Within r2SCAN-D4/SMD//B3LYP-D4, the aqueous cleavage of the Si-N bond of SiF-NH at a corner of the cage Si4(NH)6, whose other corners bear H (a cluster model of silicon nitride) by F⁻ (3 further explicit waters, etchant at 1 mol/L, associative path) (remark: this method missed its lab check) is found to have a Gibbs free energy of the reactant complex relative to the separated reactants at 25 °C of 21.2 kJ/mol, a ΔG‡(TS1) vs. separated reactants (Si–F formation, 25 °C) of 54.4 kJ/mol, a Gibbs free energy at 25 °C of adduct intermediate Int1 referenced to the infinitely separated reactants of 18.5 kJ/mol, a relative free energy of the second transition structure (H transfer) at 25 °C, with the sum of the isolated reactants set to zero of 29.2 kJ/mol, a ΔG of the second intermediate vs. separated reactants (adduct, 25 °C) of 28.0 kJ/mol and a free energy of the product complex with respect to the isolated reactants at 25 °C of -73.0 kJ/mol.